DFT-r2SCAN predicts that WMoP2Sb2 in Cm (-1.2% isotropic strain within the (001) plane) has a maximum distance from W to its first-shell neighbors of 2.781 angstrom and a strain along the (001) plane normal of 0.915 %.
DFT-r2SCAN gives WNi2Si3 in Pmc21 (-1.5% biaxial strain in the (100) plane) a maximum distance from W to its first-shell neighbors of 2.818 angstrom and a strain along the (100) plane normal of 1.295 %.